First-principles data

Task: estimate the r2SCAN result for tetragonal CaAu6Ge2 [P4/mmm].
Answer: D_calc 13.14 g/cm3, energy above the convex hull of competing phases 44 meV per atom, cohesive energy of the solid 3.61 eV per atom and density of states at the Fermi level 0.30 per eV per atom

Q: What does r2SCAN give for B at an interstitial site in rhombohedral IrSi64 [R-3m]?
A: The change in total magnetization of the cell upon insertion of one B atom is 0.00 Bohr magnetons.

Q: What does r²SCANh give for cubic SnSi26C27 [F-43m]?
A: The atomic volume is 10.5 Å³ per atom.

Q: What does r2SCAN give for Li at an interstitial site in monoclinic Mg2As2O7·2H2O [P21/c] (remark: may include the filling of a band)?
A: The Eb of one added Li atom is 0.45 eV and the intercalation voltage for one added Li atom is 0.45 V.